First-principles data

DFT (PBEsol) gives IrPt2Al2 [P-3m1, no. 164] (at 10 GPa) a volume of 14.3 Å³/atom.
DFT (r2SCAN) predicts that Y2LuAlO6 [R-3, no. 148] (+2% equibiaxial strain in (10-10)) has a static dielectric constant of 18.1.
DFT (r2SCAN) predicts that CaIn3Pd4 [Im-3m] has a bulk modulus of 111 GPa.
DFT (r2SCAN) predicts that CsRbTe [P4/nmm, no. 129] (-1.5% equibiaxial strain in (001)) has an energy relative to the unstrained cell of 1.522 meV/atom and a mean in-plane stress, positive in tension of -0.293 GPa.
DFT (PBEsol) predicts that In4GaAsBi4 [Imm2, no. 44] has a lowest optical phonon at the zone centre (negative if imaginary) of 18.45 cm⁻¹.
HLE16 predicts that Ba2ScAuO6 [Fm-3m, no. 225] (remark: doubtful) has a hole mass (harmonic mean over directions) of 1.690 m_e.
SevenNet-l3i5 (machine-learned potential) gives MnAg2 [P4/nmm] (remark: not the ground state) a lowest optical phonon at the zone centre (negative if imaginary) of 53.49 cm⁻¹.
DFT (r2SCAN) predicts that K4NiSb2S8 [P-1] has a lowest optical phonon at the zone centre (negative if imaginary) of 37.30 cm⁻¹.
DFT (r2SCAN) gives Ag2PbCdCl6 [R3, no. 146] a calculated smallest direct gap of 3.172 eV.
DFT (r2SCAN) gives Au2Ag [I4/mmm] a volume of 17.6 Å³/atom.
rSCAN predicts that K2Li2ZrTe4 [C222] has a calculated band gap of 1.76 eV.
PET-OMAD-S (machine-learned potential) gives BaLaAuTe3 [P21/m, no. 11] (remark: doubtful: this method may have relaxed the cell to another structure than the given one) a volume of 34.6 Å³/atom.
hybrid DFT (HSE06) predicts that Al3Ga2Sb2As3 [Cm, no. 8] (+0.5% equibiaxial strain in (001)) has a calculated band gap of 1.52 eV.
BLYP predicts that BaCaNiSbO6 [F-43m, no. 216] has a volume of 13.2 Å³/atom.
HSEsol predicts that Sr2Zn4AlGaGe2 [Amm2] has a calculated band gap of 0.00 eV.
DFT (PBEsol) predicts that Ga2AlPSb2 [P3m1, no. 156] (remark: without LO-TO splitting) has a highest zone-center phonon of 344 cm-1.
DFT (PBEsol) gives Rh3Ag2Sb [P-3m1, no. 164] an elastic constant C33 of 335.1 GPa, an elastic constant C44 of 44.30 GPa, a Poisson's ratio (Hill average) of 0.375, a longitudinal speed of sound in a polycrystal of 4.723 km/s, a transverse speed of sound in a polycrystal of 2.113 km/s and an elastic Debye temperature of 284.9 K.
DFT (PBEsol) predicts that Hf3MoRu2 [P4/mmm, no. 123] has an elastic constant C33 of 338.1 GPa, an elastic constant C44 of 81.40 GPa, a Poisson's ratio (Hill average) of 0.308, a longitudinal speed of sound in a polycrystal of 4.808 km/s, a transverse speed of sound in a polycrystal of 2.532 km/s and an elastic Debye temperature of 328.4 K.
DFT (r2SCAN) predicts that Rh3Ir [Pm-3m, no. 221] (remark: without LO-TO splitting) has a highest zone-center phonon of 227 cm-1.
N12 gives MgZnHfTiN4 [P2/m, no. 10] (remark: doubtful: the cell and its end members may not have kept one structure) an energy of mixing from Mg2HfTiN4 and Zn2HfTiN4 in the P2/m structure of -11.49 meV/atom.
DFT (PBEsol) predicts that BaPb2V6O18 [C2, no. 5] (sheared by +3% between the [001] and [010] axes) (remark: without LO-TO splitting) has a highest zone-center phonon of 965 cm-1.
hybrid DFT (HSE06) gives Sc2In2YN5 [R3m, no. 160] a density of 6.410 g/cm³, a mean distance to the nearest neighbour of 2.293 Å, a lattice constant a of 3.294 Å, a lattice constant c of 39.58 Å and a mean distance from the Y site to its 6 nearest neighbours of 2.368 Å.
AM05 gives HfTi2 [P-6m2, no. 187] a volume of 18.1 Å³/atom.
r²SCAN+D3(BJ) predicts that HfRuI6 [P-31m, no. 162] has a lowest optical phonon at the zone centre (negative if imaginary) of -46.97 cm⁻¹.